Hg5 S1 Se1 Te3 (space group R3m) by rev-vdW-DF2 => ΔHf -0.1 eV atom⁻¹
Mg2 O4 Pb1 (space group Fd-3m) by DFT-LDA (remark: doubtful: it includes the strain energy of another functional's geometry) => ΔHf -2.2 eV atom⁻¹
Ag5 In1 (space group C2/m) by r2SCAN meta-GGA => ΔHf 0.0 eV atom⁻¹
Pt3 S6 Te2 Ti1 (space group P3m1) by rVV10 => ΔHf -0.3 eV atom⁻¹